Computed values

According to TASK on r2SCAN geometries, crystalline AlAs (F-43m) containing 6.25 Cd_Al impurities per hundred Al sites (1.4×10²¹ cm⁻³) (periodic dopants in the neutral charge state, lattice vectors of the r2SCAN-relaxed undoped host, spin-orbit effects omitted) (remark: the same calculation in HSE06 missed its lab check) has a hole optical mass from rigid-band filling of the pure host to the same carrier concentration of 0.575 m_0 and an unscreened ħω_p (undoped host, rigid bands, same hole concentration) of 1.81 eV. At the r²SCAN level, an In atom (bonded to 4 O at 2.00 to 2.14 Å) in amorphous In-Zn oxide (In:Zn = 2:1) (defect-free, quenched sample 7) (remark: such values missed their lab check, which had only other elements; a learned potential made the glass) shows a quadrupole coupling constant C_Q of ¹¹⁵In of -352 MHz and an electric-field-gradient (EFG) asymmetry η of 0.50. According to PBEsol ΔSCF on r2SCAN geometries, a Ti atom (bonded to 5 N at 1.99 to 2.16 Å and 1 F at 2.25 Å; bonded to the added F; in the electrode's outer plane against the amorphous HfO2) at F on O's site (2.1 Å into the amorphous HfO2 from the electrode's outer plane) in a stack of HfO$_{2}$/SiO$_{2}$ (both amorphous) between (001)-oriented TiN electrodes with O added at an areal density of 1.7 nm⁻² (remark: atoms' shifts narrowly missed their lab check; one small model of the interface; the stack has a lower, rebuilt form) has a Ti 2p core-level shift relative to the same atom in the defect-free structure of -0.23 eV, a contribution of initial-state effects to the titanium 2p XPS shift compared with the same atom without the defect of -0.25 eV and a contribution of final-state screening to the titanium 2p XPS shift compared with the same atom without the defect of 0.02 eV. At the r²SCAN level, an O vacancy with added H near the interface of Hf0.5Zr0.5O2/SiO2 on Si(001) (0.1 Å into the amorphous Hf0.5Zr0.5O2 from interface 2, the first interface of SiO2 with Hf0.5Zr0.5O2) (remark: one site in one model; the defect moves or rebonds away from this site; includes a wider rearrangement of the stack; a lower structure may be missing; not checked against measurements) shows a ΔE$_{pass}$ (molecular H$_{2}$ reference, E$_{F}$ at Si midgap, negative if exothermic) of 0.38 eV.